- uncovered (111) face of iridium, surface Ir atom (bonded to 9 Ir, and to Cl of the adsorbate; 0.1 Å above the adsorbate-free surface's top heavy atom; one of 3 alike) beside intact adsorbed GeCl4, surface coverage 0.98 nm⁻²: RPBE ΔSCF on r2SCAN+rVV10 geometries (remark: its lab check passed, but had no case like this; partly dissociated, with a bond stretched by over 18%; at best metastable, as a reacted form is lower) Ir 4f7/2 binding energy (referenced to the Fermi level, calibrated to one measured line) 60.63 eV, binding energy offset of the iridium 4f7/2 photoemission peak from the substrate's own peak -0.18 eV